First-principles data

With DFT-PBEsol, we obtain for the band of the Si-O stretch of O bonded to Si and Y (the higher in wavenumber of 2 such; one mode per cell) at the reacting site before the step Y-O-H* + HfCl4 → Y-O-HfCl3* + HCl (earlier: YCp3 binds at O-H and loses Cp as CpH, then H2O replaces the grafted group's Cp with OH, releasing CpH (twice)) on (101)-oriented alpha-cristobalite SiO₂ with 4.9 Q3 Si-OH surface sites per nm² (simulation cell of 1.6 nm²) (remark: not checked against measurements; one OH had gained or lost an atom beforehand, which the equation doesn't show) an infrared intensity I_⊥ (per cell, field perpendicular to the surface plane) of 350 km/mol.